Computed values

compound & space group & system & functional & remark & substitution energy [eV] \\
\hline
Sn$_{2}$TiO$_{4}$ & P4$_{2}$/mbc & point defect Cd$_{\mathrm{Ti}}$, 1 out of 4 & r2SCAN meta-GGA & doubtful: it includes the strain energy of another functional's geometry & 6.93 \\
Sc2BiSbTe6 & P1 & Y substituting for Sc (site 2 of 2), 1 in 6 & rVV10 & - & -0.49 \\